First-principles data

1. low-cristobalite SiO$_{2}$ (101) facet terminated by single silanols at 4.9/nm², Si atom (in C5H13O2Si; bonded to 2 O and C, and to O of the surface) of the adsorbed product of the step O-H* + Si(nPr)(OMe)3 → O-Si(nPr)(OMe)2* + MeOH, surface coverage 0.61 nm⁻²: r2SCAN ΔSCF on r2SCAN+rVV10 geometries (remark: not checked against measurements; the product may have lower forms) core-level Si 2p3/2 binding-energy shift (relative to Si bonded to 3 O and C in gaseous Si(nPr)(OMe)3) 0.82 eV, initial-state part of the Si 2p3/2 shift (relative to Si bonded to 3 O and C in gaseous Si(nPr)(OMe)3) 1.44 eV, final-state (screening) part of the Si 2p3/2 shift (relative to Si bonded to 3 O and C in gaseous Si(nPr)(OMe)3) -0.62 eV
2. the gas-phase dissociative ionization e⁻ + GeHF2Cl → GeHFCl + F⁺ + 2 e⁻: PBE0-D3(BJ)//ωB97X-D3(BJ) (remark: not checked against measurements) thermochemical reaction threshold ΔE(0 K) 22.63 eV
3. a 2-atom Ti cluster on Si(111), with one CH3 on each top Si atom, unreacted with the surface: r2SCAN+rVV10 (remark: this method missed its lab check; may include a change of the surface itself; an atom lies within the surface; rests on an intact structure that is metastable against reacting with the surface; the flat form isn't level) energy of the heaped or upright form less the flat-lying form 1.29 eV
4. Al(CH$_{2}$CHCH$_{2}$)(CH$_{3}$)* → Al(CH$_{2}$CHCH$_{2}$)* + CH$_{3}$* on Al/Ni-terminated NiAl(110): harmonic transition-state theory on RPBE//rev-vdW-DF2 log10 k$_{f}$(200 °C) in s⁻¹ 5.6, log10 k$_{f}$(300 °C) in s⁻¹ 6.8, log10 k$_{f}$(400 °C) in s⁻¹ 7.7, log10 of the reverse rate coefficient in s⁻¹ per surface site at 300 °C, for unit coverages of the reacting species 11.6
5. organosilicate glass (SiCOH) with CH3/Si = 2/3 (Si$_{27}$C$_{18}$O$_{45}$H$_{54}$ model), one CH4 molecule, in one cell's bottleneck (nearest atom of the empty glass 1.69 Å from its center), at the TS, where the tightest contact is H···H at 2.03 Å: r2SCAN+rVV10 (remark: the glass is a bond-switching model) highest harmonic vibrational wavenumber of the guest in the rigid glass 3200 1/cm, 2nd highest harmonic frequency from the guest-only partial Hessian 3150 1/cm, 3rd highest harmonic frequency of the guest (host atoms fixed) 3130 1/cm, ω$_{harm}$ of the guest (4th highest mode, fixed host) 3030 1/cm, ω$_{harm}$ of the guest (5th highest mode, fixed host) 1550 1/cm, ω$_{harm}$ of the guest (6th highest mode, fixed host) 1550 1/cm
6. a Si dangling bond (backed by three C) near the interface of SiO2 on the polar faces of 4H-SiC, 0.8 Å into the 4H-SiC from interface 1, the Si face, (0001), of 4H-SiC against SiO2, total charge 0, reaction: Si-Cl + H2O → Si-OH + HCl: RPBE (remark: one path at one site in one model; an end point may not be fully relaxed; the path dips below its end; not checked against measurements) product-state energy referenced to the isolated neutral passivated defect and gaseous H$_{2}$O 0.47 eV
7. adsorbed SiI$_{2}$CH$_{3}$ on Si-terminated Mo$_{3}$Si(110): rev-vdW-DF2 net Bader charge of the adsorbate -0.25 e, ΔWF on adsorption, 1.35 nm² per adsorbate -0.23 eV, harmonic ν$_{max}$ of the adsorbate 3034 1/cm
8. hexagonal tungsten carbide [P-6m2, No. 187], vacancy-mediated migration of Si, C-site substitutional–vacancy pair, vacancy also on the C site: HSE06 on r2SCAN geometries (remark: not checked against measurements; a hybrid on so coarse a k-mesh is unreliable in a metal; activation energies built on it missed their lab check) E$_{m}$ in the (001) plane 4.07 eV
9. the reaction Ir(acac)2* + O* → Ir(acac)* + CH3C(O)2CHC(CH3)O* on Ir(111), acac: acetylacetonate: harmonic transition-state theory on optB88-vdW//rev-vdW-DF2 (remark: the same calculation in rev-vdW-DF2 missed its lab check on barriers; the saddle is only one stage's, and another may be higher; a lower path, on which other bonds change too, may exist; a much lower path may exist; DFT didn't follow the whole path) common logarithm of the rate constant of the forward reaction in s⁻¹ per site, at 200 °C and unit coverages -12.7, common logarithm of the rate constant of the forward reaction in s⁻¹ per site, at 300 °C and unit coverages -8.1, common logarithm of the rate constant of the forward reaction in s⁻¹ per site, at 400 °C and unit coverages -4.9, log10 of the reverse rate coefficient in s⁻¹ per surface site at 300 °C, for unit coverages of the reacting species -6.7
10. H-terminated Si$_{0.5}$Ge$_{0.5}$(100)-(2×1) (one H per dimer atom), Cl atom (bonded to Zr; one of 4 alike) of intact adsorbed ZrCl4, surface coverage 0.82 nm⁻²: r2SCAN+rVV10 (remark: one random arrangement of the alloy) d_Cl-Zr 2.33 Å, vertical distance above the highest heavy atom of the adsorbate-free surface 4.2 Å
11. fluorinated bixbyite In2O3(111), with 3.4 F per nm², reaction In(C2H5)2* + F* → In vacancy + InF(C2H5)2(g) at a top In atom (originally bonded to 3 O and 3 F), 1.78 nm² cell: RPBE//r2SCAN+rVV10 (remark: not checked against measurements; a state may be metastable) energy to desorb the etch product 0.99 eV
12. gas-phase reaction Ga(SH)3 → Ga(SH)2 + SH: CCSD(T)//PBE0-D3(BJ) (remark: not checked against measurements) BDE at 298 K 340.2 kJ mol⁻¹
13. the reaction SiF2(CH3)2* → SiF2CH3* + CH3* on W(110): harmonic transition-state theory on r2SCAN+rVV10//rev-vdW-DF2 (remark: the same calculation in rev-vdW-DF2 missed its lab check on barriers; the saddle is mainly another motion than the bond's breaking) log10 k$_{f}$(200 °C) in s⁻¹ 6.5, log10 k$_{f}$(300 °C) in s⁻¹ 7.3, log10 k$_{f}$(400 °C) in s⁻¹ 7.8, log10 of the reverse rate coefficient in s⁻¹ per surface site at 300 °C, for unit coverages of the reacting species -3.9, reactive sticking coefficient at 300 °C (log10) -4.0
14. 4H-silicon carbide, Al substitutional on Si, 4H polytype, charge -1, on the Si site with 4 C at 1.89 to 1.90 Å, atom: C with 3 Si at 1.85 Å and 1 Al at 1.97 Å, 2.0 Å from the defect: HSE06 ΔSCF on r2SCAN geometries (remark: such values missed their lab check) ΔE$_{B}$(C 1s) relative to the same site in the perfect lattice -1.08 eV, C 1s BE shift referenced to the mean over C sites in the pristine host -1.05 eV
15. baddeleyite-type hafnia, Ta interstitial defect, spin magnetic moments of 1 and 0 μB in charge states 0 and -1, respectively: HSE06 + one-dimensional multiphonon theory (remark: such values missed their lab check badly, and real capture can be far faster) electron trapping cross-section at room temperature, direct multiphonon mechanism, trap charge 0 before capture 5.8e-15 cm², electron trapping cross-section at 150 K, direct multiphonon mechanism, trap charge 0 before capture 8.3e-15 cm², electron trapping cross-section at 450 K, direct multiphonon mechanism, trap charge 0 before capture 4.4e-15 cm², C$_{n}$ (300 K, direct multiphonon capture, defect charge q = 0 before capture) 5.4e-08 cm³/s, local Arrhenius activation energy of the electron-capture cross-section σ$_{n}$ at about 300 K, trap charge 0 before capture -0.02 eV
16. hexagonal niobium disilicide [P6$_{2}$22, No. 180], Cl interstitial defect: LAK + defect scattering theory (remark: not checked against measurements; a host atom left its site as it relaxed; another form has nearly the same energy) direction-averaged residual resistivity per atomic percent in the dilute limit 81.1 μΩ cm per at.%
17. Hf(OEt)4 adsorbed on bare Cu(111), not dissociated, surface concentration 0.67E14 cm-2: r2SCAN+rVV10 net Bader charge of the adsorbate -0.08 e, adsorbate-induced work function change -0.68 eV
18. reactant complex (RC) for HfCl$_{4}$ + Si(NH$_{2}$)$_{4}$ → Hf(NH$_{2}$)Cl$_{3}$ + SiCl(NH$_{2}$)$_{3}$ in the gas phase, singlet; second reactant: a molecular model of an amino group; surface modeled: silicon nitride: r2SCAN-D4//ωB97X-D3(BJ) (remark: not checked against measurements) enthalpy relative to the separated reactants at 298 K -148.3 kJ mol⁻¹
19. a-InGaO (In:Ga = 1:1), O atom (bonded to 1 In and 2 Ga; 2.78 Å from the defect) at an O vacancy holding one H (charge +1; as H on metal; the missing O was bonded to 1 In and 3 Ga; nearest metals Ga at 1.8 Å, In at 2.0 Å, Ga at 2.5 Å, Ga at 2.7 Å and Ga at 3.0 Å): r²SCAN (remark: such values missed their lab check; a learned potential made the glass; the sign means little, as η is near 1) ¹⁷O quadrupole coupling C_Q (eQV_zz/h) 5.21 MHz, EFG asymmetry parameter η 1
20. a-InGaZnO$_{4}$ (cooling rate 3 K/ps), O atom (bonded to 1 In and 2 Ga; to 2 In and 1 Ga without the defect; 2.91 Å from the defect) at interstitial H (charge -1; as a hydroxyl; nearest metals Ga at 2.2 Å, In at 2.5 Å, Zn at 2.6 Å, Ga at 2.7 Å and Ga at 2.8 Å): r²SCAN (remark: such values missed their lab check; a learned potential made the glass; it may ionize in a larger cell; metals trap two of the electrons, and in HSE06 such forms are almost never as stable as charge +1; includes a lasting rearrangement of the glass) ¹⁷O quadrupole coupling C_Q (eQV_zz/h) 5.17 MHz, EFG asymmetry parameter η 0.80
21. pyridine adsorbed on hydroxylated α-Al2O3(0001), with 15.3 bridging OH per nm², coverage 0.73 per nm², intact: ωB97M-V//r2SCAN+rVV10 (remark: not checked against measurements) electronic adsorption energy ΔE$_{ads}$, exothermic negative -0.64 eV
22. bare C54-TiSi$_{2}$(001) slab, tetrakis(dimethylamido)hafnium adsorbed on a full inhibitor layer of butanal (bound by butanal → C4H7O* + H*; 3.8 per nm²), surface cell area 1.57 nm²: rev-vdW-DF2//r2SCAN+rVV10 (remark: not checked against measurements; the inhibitors move aside, over an unknown barrier; the slab has a lower form) ΔE$_{ads}$ for the molecularly adsorbed state (negative = stable) -0.88 eV
23. the gas-phase dissociation AsH2(NHMe) → AsH2 + NHMe: r2SCAN-D4//ωB97X-D3(BJ) (remark: not checked against measurements) BDE(0 K) 2.28 eV
24. monoclinic (P21/c) ZrO2 with B on 12.5% of the cation sites and compensating vacancies on 3.12% of the O sites, stress-free, one quasi-random Zr28B4O62 cell: HSE06 mean static k value at fixed strain 17.3, minimum principal static dielectric constant (clamped, constant strain) 15.2, intermediate principal component of the static permittivity tensor (clamped) 17.7, ε$_{max}$^S (static, largest principal value) 18.9
25. gas-phase protolysis Si(CH3)3(N(CH3)2) + HI → SiI(CH3)3 + HN(CH3)2: PBE0-D3(BJ)//ωB97X-D3(BJ) (remark: the same calculation in ωB97M-V missed its lab check on activation energies) TS enthalpy at 298 K relative to separated reactants (singlet pathway, step 2 of 2) 0.0 kJ mol⁻¹
26. the gas-phase dissociative ionization e⁻ + Sc(SiMe3)Cl2 → Sc(SiMe3)Cl⁺ (rearranged) + Cl + 2 e⁻: PBE0-D3(BJ)//ωB97X-D3(BJ) (remark: not checked against measurements) thermochemical reaction threshold ΔE(0 K) 11.01 eV
27. ring-opening step cyclo[C(CC)CHCH(O)CHCH]* -> CHCHCH(O)CHCCC* on the Ru(10-11) surface: optB88-vdW//rev-vdW-DF2 (remark: the same calculation in rev-vdW-DF2 missed its lab check) E$_{TS}$ − E$_{IS}$, with the adsorbed reactant as initial state 1.17 eV
28. the gas-phase reaction SiH3N(C(CH3)(NCH(CH3)2))(CH(CH3)2) → SiHN(C(CH3)(NCH(CH3)2))(CH(CH3)2) + H2: PBE0-D3(BJ) (remark: the same calculation in ωB97M-V missed its lab check on main-group barriers) transition-state enthalpy relative to reactants at 298 K, one step 213.3 kJ mol⁻¹, activation entropy at 298 K and 1 bar (one step) -2 J/(mol K)
29. one Li atom on free-standing monolayer 1H-MoTe2 with one Te vacancy in the upper face: rev-vdW-DF2 on r2SCAN+rVV10 geometries (remark: not checked against measurements) penetration barrier from above, relative to the landing site 2.52 eV, penetration barrier from below, relative to the landing site 1.88 eV
30. CrB-type nickel monoboride: HSE06 (remark: not checked against measurements) ρ₀λ product along a (constant mean free path approximation) 13.4 ×10⁻¹⁶ Ω m², ρλ along the b axis at constant λ 11.3 ×10⁻¹⁶ Ω m², product of bulk resistivity and electron mean free path for current along c, with constant mean free path 8.74 ×10⁻¹⁶ Ω m², (ρ₀λ)_avg, average over transport directions, constant mean free path 10.8 ×10⁻¹⁶ Ω m²
31. the product complex of the gas-phase reaction Hf(CH3O)3Cp + HOSiH2OSiH2OH → Hf(OSiH2OSiH2OH)(CH3O)2Cp + CH3OH, singlet; path: direct proton transfer from the second OH; second reactant: a molecular model of a pair of neighbouring silanols; surface modeled: silica: r2SCAN-D4//ωB97X-D3(BJ) (remark: not checked against measurements) enthalpy relative to the separated reactants at 298 K -100.8 kJ mol⁻¹
32. gallium nitride, N-on-Ga antisite defect, charge +2, atom: Ga with 3 N at 1.88 to 1.91 Å, 3.7 Å from the defect: r²SCAN Ga Bader charge q (ground state) 1.54 e, Ga Bader charge variation ΔQ with respect to the perfect lattice -0.07 e